DFT results

Task: estimate the rev-vdW-DF2 result for B interstitial inside the layer of free-standing monolayer 1T-SnS2 (remark: depends on the cell's size; a carrier spreads over the cell; not checked against measurements).
Answer: binding energy of the free neutral atom to the sheet (positive if bound) 5.57 eV

Task: estimate the r2SCAN+rVV10 result for Ga adatom on free-standing monolayer 2H-WSe2 (remark: not checked against measurements).
Answer: binding energy of the free neutral atom to the sheet (positive if bound) 0.94 eV